DFT results

Formula; Symmetry; Case; Theory; Remark; Surface energy σ [J/m²]
Sr8Al12SbO24I; P-43m; (311) surface; DFT (r2SCAN); may be polar; 1.32
Cd₆ZnSb₂Te₄ (106); C2/c, no. 15; -; r2SCAN+rVV10; -; 0.39
α-HgI2; P42/nmc; (111) surface; r2SCAN+rVV10; -; 0.22
LiSrLa3ZnSb2O12; R3; (0001) surface; DFT (r2SCAN); may be polar; 1.09
Mg₅Sb₄O₁₅ (013); P1, no. 1; -; DFT (r2SCAN); -; 1.49
ThNiCu₂ (101̄1); R3̄m, no. 166; treated as non-magnetic; DFT (r2SCAN); -; 1.51
Ti₃O (0001); P312, no. 149; -; DFT (r2SCAN); -; 1.95
Th₂CBi₂ (0001); R3̄m, no. 166; -; r2SCAN+rVV10; -; 0.23